| formula | symmetry | system | theory | remark | result |
|---|---|---|---|---|---|
| gaseous FeCp(OH) | - | name: (cyclopentadienyl)(hydroxo)iron | binary-encounter-Bethe (BEB) theory on Hartree-Fock orbitals with an ωB97M-V threshold | not checked against measurements; its ionization threshold is unsure; Hartree-Fock's electronic state may differ from DFT's | total electron-impact ionization cross section at 10 eV 0.467 Å²; total electron-impact ionization cross section at 12 eV 1.17 Å²; total electron-impact ionization cross section at 15 eV 2.46 Å²; total electron-impact ionization cross section at 20 eV 5.37 Å²; total electron-impact ionization cross section at 30 eV 9.94 Å²; total electron-impact ionization cross section at 50 eV 14.0 Å² |
| vapor-phase elimination of atomic Cl from MnOCl2 to give MnOCl | - | - | r²SCAN-D4//ωB97X-D3(BJ) | not checked against measurements | bond dissociation energy at 0 K 3.55 eV |
| the gas-phase ion-pair formation e⁻ + GaHCl → GaH⁺ + Cl⁻ + e⁻ | - | - | PBE0-D3(BJ)//ωB97X-D3(BJ) | not checked against measurements | thermodynamic threshold energy at 0 K 7.85 eV |
| CO on unpassivated, bare W(110) | - | coverage 0.88 per nm², intact | r²SCAN+rVV10 | - | net atoms-in-molecules (Bader) charge on the adsorbate -1.13 e; Δφ upon adsorption 0.12 eV |
| amorphous InGaZnO4 (cooled at 270 K/ps) | - | O atom (bonded to 2 In and 1 Ga; 3.51 Å from the defect) at an O vacancy (charge 0; the missing O was bonded to 2 In and 2 Zn; nearest metals Zn at 1.7 Å, In at 1.9 Å, In at 2.1 Å, Zn at 2.6 Å and Zn at 3.2 Å) | r2SCAN | such values missed their lab check; a learned potential made the glass | ¹⁷O C_Q 5.07 MHz; asymmetry parameter of the nuclear quadrupole interaction 0.24 |
| Al2O3 on InGaZnO4 (both amorphous) | - | Al atom (bonded to 4 O at 1.74 to 1.80 Å; 1.9 Å into the amorphous Al2O3 from the interface) in a stack | PBEsol ΔSCF on HSE06 geometries | atoms' shifts narrowly missed their lab check; one small model of the interface; the frozen core made Al's shifts 12% off in test molecules | Al 2p XPS peak shift towards higher binding energy from the average position inside the amorphous Al2O3 0.04 eV; initial-state component of the aluminum 2p chemical shift from the mean peak position inside the amorphous Al2O3 0.06 eV; final-state screening component of the Al 2p XPS shift from the mean line in the bulk-like region of the amorphous Al2O3 -0.02 eV |
| gaseous BI | - | name: boron monoiodide | binary-encounter-Bethe (BEB) theory on Hartree-Fock orbitals with an ωB97M-V threshold | not checked against measurements | maximum total ionisation cross section by electron impact 7.33 Å²; electron impact energy at maximum σ_ion 55 eV |
| elementary step CI* -> C* + I* on the Ru(0001) surface | - | - | r²SCAN+rVV10//rev-vdW-DF2 | not checked against measurements | ΔrE for separately adsorbed species -2.15 eV |
| reaction Ti(CH3CH(CH2)CH3)F3* + H* → TiF3* + CH3CH(CH3)CH3* on Al-terminated γ-TiAl(110) | - | - | harmonic transition-state theory on r²SCAN+rVV10//rev-vdW-DF2 | the same calculation in rev-vdW-DF2 missed its lab check on barriers; the energy of spin polarization is rev-vdW-DF2's; a much lower path may exist; the slab's lower magnetic state isn't used | lg(k_rev/s⁻¹) at 300 °C, site-normalised, unit coverages 6.2 |
| *CHOH → *HCO + *H on Al3Ta(110) (Al-terminated) | - | - | harmonic transition-state theory on rev-vdW-DF2 | this method missed its lab check on barriers | log10 of the forward rate coefficient in s⁻¹ at 200 °C 5.0; log10 of the forward rate coefficient in s⁻¹ at 300 °C 6.5; log10 of the forward rate coefficient in s⁻¹ at 400 °C 7.5 |
| rearranged clean β-Si3N4(0001) following N → 3 Cl substitution at 2.7 sites/nm² | - | 1.50 nm² cell | HSE06//r²SCAN+rVV10 | a rebuilt layer, which a real surface needn't reach | highest occupied state of the slab's upper half relative to the vacuum level -6.90 eV; lowest unoccupied eigenvalue of the upper half of the slab, aligned to the vacuum level -2.13 eV |
| the aqueous cleavage of the Ge-Ge bond of Ge(SiH3)2(OH)-GeH3 (a cluster model of SiGe) by F⁻ | - | 3 further explicit waters, etchant at 1 mol/L, direct path with no adduct | PBE0-D3(BJ)/SMD//B3LYP-D4 | this method missed its lab check; the change with temperature is unreliable; ωB97M-V's barriers for Ge and SiGe are far above those from measured etch rates | log10 of the pseudo-first-order Eyring rate constant per bond in s⁻¹ at 80 °C and 1 mol/L etchant -7.9 |
| β-Ga2O3 (C2/m) with Sc on 4.17% of the Ga sites (1.6×10²¹ cm⁻³) | - | periodic array of neutral dopants, site beside 6 O, at the undoped r2SCAN lattice, site symmetry m, no spin-orbit coupling | HSE06 on r²SCAN geometries | not checked against measurements | host-band free-carrier count per dopant 0.00; theoretical undoped host band gap 4.149 eV; theoretical bandgap from the top of the filled bands to the bottom of the empty bands in the doped cell, on the sampled k-mesh 4.303 eV |
| cleavage of the C2F3–CF2 bond in gas-phase CF2CFCF2 | - | parent molecule: pentafluoroallyl radical | r²SCAN-D4//ωB97X-D3(BJ) | not checked against measurements | bond dissociation energy at 0 K 3.53 eV |
| amorphous In-Zn-O with In:Zn = 1:5 | - | Zn atom (with a share of the trapped electrons; neighbours O at 2.00, 2.00 and 2.04 Å; nearest metal Zn at 2.56 Å; 1.87 Å from the defect) at an O vacancy (charge 0; the missing O was bonded to 4 Zn; nearest metals Zn at 1.7 Å, Zn at 1.9 Å, Zn at 2.1 Å, Zn at 2.8 Å and Zn at 2.9 Å) | r2SCAN | a learned potential made the glass; it may ionize in a larger cell | change in s-orbital occupation in the atomic sphere relative to the same atom in the defect-free structure 0.06 |
| Hf0.5Zr0.5O2 in the tetragonal P42/nmc phase | - | clamped to the polar phase's (111) plane at -2% biaxial strain, in its own lowest orientation, one quasi-random Hf16Zr16O64 cell | LDA | the same calculation in r2SCAN+rVV10 missed its lab check; the tetragonal cell is distorted, and is tetragonal only on average | relative energy (polar Pca2_1 film = 0) 20.4 meV per formula unit |
| V_O containing one H in amorphous In_2Ga_1Zn_1O_x | - | 24 sampled sites that can trap electrons, Fermi level at the conduction band minimum | HSE06 | a learned potential made the glass; not checked against measurements | fraction of sites for which q = +1 is the stable charge state 100 % |
| formation of adsorbed cyclopentadiene and H* from cyclo[CH2CH2CHCHCH]* on Ni(111) | - | - | rev-vdW-DF2 | not checked against measurements | ΔrE for separately adsorbed species -0.30 eV |
| Σ29 (423)[11-2] symmetric tilt grain boundary in fluorite NiSi2 | - | - | PBEsol | not checked against measurements | GB energy 1.023 J m-2 |
| corundum (Al2O3) | - | substitutional Ba impurity at the Al site (BaAl) | HSE06 | a lower state may be missing; not checked against measurements | ZPL (e⁻ capture at q = 0) 6.38 eV; lattice relaxation energy for electron capture by the 0 charge state 1.10 eV; average vibrational quantum for electron capture by a centre of charge 0 85 meV; lower bound on the Huang–Rhys factor S for electron capture in charge state 0 12.9; classical energy barrier to non-radiative electron capture by the defect in charge state 0 6.33 eV; vertical emission energy for radiative electron capture by the 0 state 5.28 eV |
| SiI2OC(CH3)(CHC(CH3)(O)) adsorbed on Si-terminated MnP-type RhSi(011) (axes b < a < c) | - | - | rev-vdW-DF2 | - | d_O–Si of the adsorbed species 1.66 angstrom; longest Si–I bond in the adsorbed species 2.86 angstrom |
| gaseous WOCl4(AsH3)⁺ | - | doublet, in loosely held pieces, cation of: (arsine)tetrachlorooxotungsten | ωB97X-D3(BJ) | DFT may falsely share the charge between the ion's pieces | Hirshfeld charge on W 0.71 e; Hirshfeld charge on O -0.19 e; least positive chlorine partial atomic charge (Hirshfeld) -0.07 e; most positive Cl net atomic charge by Hirshfeld partitioning 0.01 e; Hirshfeld spin on W 0.01; Hirshfeld spin on O 0.00 |
| monoclinic HfO2 | P21/c | Ti on Hf's site next to a vacancy of O, charge -1, spin 1/2, on the O site with 3 Hf at a mean 2.08 Å, about C1 symmetry, nucleus: Hf with 7 O at 2.05 to 2.24 Å, 3.55 Å from the atom with the most spin | r²SCAN on HSE06 geometries | hardly checked against measurements for such a metal; the isotropic part lacks core polarization | Hf-177 isotropic HFCC 7.49 MHz; dipolar ¹⁷⁷Hf hyperfine coupling constant T (A∥ = a_iso + 2T) -0.28 MHz |
| the aqueous cleavage of the Si-O bond of Si(OH)2-O in the ring Si(OH)2O(Si(OH)2O) (a cluster model of strained SiO2) by HF with H3O⁺ | - | 3 further explicit waters, etchant at 1 mol/L, its parts already together, associative path | ωB97M-V/C-PCM//B3LYP-D4 | this method missed its lab check | Gibbs energy change ΔG for forming the prereaction complex from the separated reactants at 25 °C 30.3 kJ mol⁻¹; Gibbs free energy of the first transition state (Si-F bond formation and 2 H transfers) relative to the separated reactants at 25 °C 31.1 kJ mol⁻¹; free-energy difference at 25 °C (first intermediate, an adduct, minus separated reactants) -11.8 kJ mol⁻¹; relative Gibbs energy of the adduct INT2 (25 °C, separated reactants as zero) -8.8 kJ mol⁻¹; free energy of the product complex with respect to the isolated reactants at 25 °C -90.3 kJ mol⁻¹ |
| Al at the coincidence interface between Cu(111) and bcc Ta(110) | - | substituting for Cu 3.2 Å from the interface plane, one solute atom per 0.78 nm², matched at 14:10 surface cells, rotated by 10.2°, Ta strained by 3.1% and -2.7% | r2SCAN | not checked against measurements; an idealized interface, with no sites tried inside the Ta | E_seg relative to a substitutional site in bulk Cu (negative if bound) -0.07 eV |
| SiO2 (amorphous, dried, strained and exposed Si, free OH: 1.4/nm²) | - | Hf atom (in HfI4; bonded to 4 I, and to O of the surface) of reacted HfI4 (inserted into a surface Si-O bond), coverage 0.69 per nm² | r²SCAN ΔSCF on r²SCAN+rVV10 geometries | not checked against measurements; one small patch, and a learned potential made the glass; the surface is metastable, as it has a lower form; other products may be lower; less sure for a transition metal in a compound | Hf 4f7/2 BE shift from Hf with 4 bonded I neighbors in HfI4 vapor -0.58 eV; initial-state term of ΔEB(Hf 4f7/2) relative to Hf attached to 4 I in HfI4 gas -0.18 eV; final-state contribution to the Hf 4f7/2 core-level shift relative to Hf bonded to 4 I in gas-phase HfI4 -0.40 eV |
| stack of α-In2Se3 (fourfold side down), α-In2Se3 (fourfold side down) and α-In2Se3 (fourfold side up) (bottom to top) in AbBcA BcCaB CbAaC stacking | - | sites lettered from the bottom, anions in capitals | rev-vdW-DF2 | not checked against measurements; rough, as the gap is nearly or fully closed; a negative gap means that bands overlap | theoretical bandgap energy -0.07 eV |
| hydrogen–oxygen-vacancy complex in the vicinity of the Si(001)–Si4O5N2 interface | - | 0.3 Å into the amorphous Si4O5N2 from interface 1 | r2SCAN | one site in one model; the same calculation in HSE06 missed its lab check | trap energy ET − EV for the +1/0 transition, referenced to the Si valence band 0.50 eV |
| Pd | Fm-3m, No. 225 | in shear on (111) along [1-10], other stresses relaxed | PBEsol | - | shear force per unit deformed area at 17.5% shear strain 2.82 GPa; shear force per unit deformed area at 18.4% shear strain 2.75 GPa; shear force per unit deformed area at 19.2% shear strain 2.62 GPa; shear force per unit deformed area at 21% shear strain 2.30 GPa |
| reaction Ru(CO)4* → Ru(CO)3* + CO* on Al-terminated RuAl(100) precovered with 3.7 C2H5 per nm² | - | 1.07 nm² cell | rev-vdW-DF2 | this method missed its lab check on clean surfaces' barriers; the layer rearranges into a higher form than its reference, and a lower one may exist | ETS − E(gas-phase reactant) -2.25 eV; transition-state energy relative to that on the clean surface, both referenced to the gas phase 0.80 eV |
| amorphous Ga-Zn oxide (Ga:Zn = 5:1) | - | Ga atom (bonded to 5 O; 2.44 Å from the defect) at interstitial H (charge -1; as H on metal; nearest metals Ga at 1.6 Å, Ga at 2.4 Å, Ga at 2.9 Å, Ga at 3.0 Å and Zn at 3.1 Å) | r2SCAN | not checked against measurements; a learned potential made the glass; usually not the lowest form at this charge; without the cell's charged background, about 0.2 eV higher per unit of positive charge; with the core hole its sign may differ | Ga 1s binding energy shift without final-state effects, relative to the Ga average in the defect-free film 0.02 eV; initial-state contribution to the Ga 1s binding energy shift, referenced to the same atom with no defect present 0.00 eV |
| polar dissociation of an isolated AlFCl2 molecule to AlFCl⁺ and Cl⁻ by electron impact | - | - | ωB97M-V//ωB97X-D3(BJ) | not checked against measurements | thermodynamic threshold energy at 0 K 9.55 eV |